First-principles data

* sodium iodate in Pnma: r²SCAN shifted to the HSE06 gap n_∞ 1.87, clamped-ion dielectric permittivity ε(∞) 3.49, n(589 nm) 1.91, long-wavelength birefringence 0.194, birefringence Δn at 589 nm 0.213, Abbe's number 29 [measured: refractive index = 1.58 (orthorhombic, at 589 nm, least principal value)]
* CsAgZrS3 in P21/m: r²SCAN+rVV10 VB1–VB2 splitting 0.35 eV
* C15H12AgN3O3S in P-1: r²SCAN+rVV10 shifted to the HSE06 gap n_∞ 1.88, clamped-ion dielectric permittivity ε(∞) 3.53, n(589 nm) 1.95, long-wavelength birefringence 0.310, birefringence Δn at 589 nm 0.372, Abbe's number 17
* Tl2PuO2F4 in C2/m: DFT (r2SCAN) E_above_hull 29 meV per atom, cohesion energy 4.41 eV/atom, mass per unit volume 7.95 g/cm3, ΔH_f (incl. SOC) -2.559 eV/atom